Calculated properties

| crystal | space group | functional | result |
|---|---|---|---|
| Br6 Cr1 K1 Rb2 | P2_1/c | r2SCAN+U+rVV10 | on-site magnetic moment m_Cr 2.90 μ_B |
| Co1 Cr3 O12 Y4 | P-1 | r2SCAN+U | on-site magnetic moment m_Co 0.09 μ_B |
| Ca1 Ga1 Ge1 Y1 | Amm2 | r2SCAN meta-GGA | on-site magnetic moment m_Y 0.06 μ_B |
| Co5 Pt2 Rh1 | I4mm | r2SCAN meta-GGA | on-site magnetic moment m_Rh 0.94 μ_B; on-site magnetic moment m_Pt 0.39 μ_B |
| Fe1 Mn3 Ta4 | Pmmm | r2SCAN meta-GGA | on-site magnetic moment m_Fe 1.37 μ_B |
| Sr6In2P | P21/c | r2SCAN meta-GGA | on-site magnetic moment m_In -0.06 μ_B |
| Ga1 Nb2 Ni3 | P6_3/mmc | r2SCAN meta-GGA | on-site magnetic moment m_Nb 0.55 μ_B; on-site magnetic moment m_Ni 0.44 μ_B |
| Cs2LiCeI6 | Fm-3m | r2SCAN+U | on-site magnetic moment m_Ce 1.03 μ_B |